Simulation summary

We ran hybrid DFT (HSE06) on Cu3MoAsSe3 in Cm and found that its calculated least direct gap is 1.40 eV and its calculated band gap with spin-orbit coupling is 1.15 eV.